Simulation summary

PBEsol on HSE06 geometries run on wurtzite gallium mononitride, N_i–Al_Ga complex, charge 0, spin 1/2, about C1 symmetry, nucleus: Ga with 4 N at 1.91 to 1.95 Å, 5.38 Å from the atom with the most spin finished: e²qQ/h for ⁶⁹Ga = 6.10 MHz, Voronoi spin population of the atom = 0.003 electrons